DFT results

PET-OMat-S (machine-learned potential) gives NbSSe (P-3m1) (P-3m1-ordered, unlike-pair fraction 15%) (remark: doubtful: it includes the strain energy of another functional's geometry) a heat of formation of -0.90 eV/atom.